First-principles data

Q: What does r²SCAN give for the (210) surface of Sc2Ti2O7 in Fd-3m (remark: perhaps lowered by a distortion)?
A: The surface energy is 1.18 J/m².

Task: estimate the r2SCAN+rVV10 result for rhombohedral CsSiF₅ in R3m, no. 160.
Answer: bulk modulus 13 GPa

Task: estimate the r2SCAN+rVV10 result for the orthorhombic TiBeK₂O₄(100) surface in Pca2₁, no. 29.
Answer: surface energy 0.63 J/m²

Task: estimate the HSE result for tetragonal Ga₂BAs₃ in P4₂/mnm, no. 136.
Answer: calculated band gap 1.08 eV

Q: What does r²SCAN give for monoclinic Au₃LuO₆ in C2/m, no. 12?
A: The bulk modulus is 59 GPa.

Q: What does r2SCANh give for triclinic Ta₁₅PdAg₁₆O₄₇F in P1, no. 1?
A: The formation energy is -2.14 eV per atom.

Q: What does r2SCAN+rVV10 give for the (210) surface of cubic ZnIn2S4 in Fd-3m (against: water) (remark: edges about 0.9 eV deeper on a face of like energy)?
A: The semilocal ionisation energy is 6.50 eV and the semilocal electron affinity is 4.58 eV.

Q: What does the study of a defect (r2SCAN, against HSE06's band edges, with one trapped carrier's self-interaction removed) give for Li on Zn's site in Rb2Zn2O3 in C2/m?
A: The dopant's formation energy in mid-gap is 0.21 eV.

Task: estimate the r²SCAN result for MoNi in P21/m.
Answer: formation energy 0.00 eV per atom

Task: estimate the r²SCAN result for the monoclinic AlMg₁₅Te₈Se₈(111̄) surface in Cm, no. 8.
Answer: surface energy 0.40 J/m²

Q: What does r2SCAN+U give for TiVO4 in I41md?
A: The formation energy is -2.86 eV per atom.

Q: What does r2SCAN, without spin-orbit coupling, over all directions give for monoclinic AlBeMgCuS₄ in Pc, no. 7?
A: The electron effective mass is 0.36 electron masses.

Task: estimate the r²SCAN result for the tetragonal AlCuBPN₄(103) surface in I4̄, no. 82.
Answer: surface energy 1.86 J/m²

Task: estimate the r²SCAN result for rhombohedral Pt₂CsSe₃ in R3̄m, no. 166.
Answer: density 7.29 g/cm³, energy above competing phases -41 meV/atom and cohesive energy 4.05 eV/atom

Q: What does r2SCAN+rVV10 give for cubic In₃KTe₅ in P2₁3, no. 198?
A: The calculated band gap is 1.21 eV.

Q: What does r²SCAN give for the cubic PtNi₃N(100) surface in Pm3̄m, no. 221?
A: The adsorption energy of whole CO2 in r2SCAN is -0.97 eV.

Task: estimate the r²SCAN result for orthorhombic HfSm₂N₃ in Fddd, no. 70.
Answer: volume 14.3 Å³ per atom

Task: estimate the HSE result for triclinic Hf₆YbO₁₀N₂ in P1, no. 1.
Answer: calculated least direct gap 1.83 eV and calculated band gap with spin-orbit coupling 1.34 eV

Task: estimate the r²SCAN result for the (112) surface of YZr2VO8 in I-4.
Answer: surface energy 1.29 J/m²

Q: What does r²SCAN give for hexagonal Rb₂Si₄O₉ in P6₃/m, no. 176?
A: The calculated least direct gap is 5.93 eV.

Q: What does r²SCAN give for tetragonal SnW₃Ta₂ in P4/nmm, no. 129?
A: The magnetic moment is 0.00 μB per atom.

Q: What does r²SCAN give for the tetragonal Ag₂Ba₂O₅(102) surface in P4₂/m, no. 84?
A: The surface energy is 0.65 J/m².

Q: What does r²SCAN give for cubic yttrium(III) selenide (Y₂Se₃) in Ia3̄, no. 206?
A: The shear modulus is 23 GPa and the Young's modulus is 61 GPa.

Task: estimate the r²SCAN result for trigonal Pd₉B in P3̄1m, no. 162 (remark: the magnetic order is undecided).
Answer: magnetic moment 0.07 μB per atom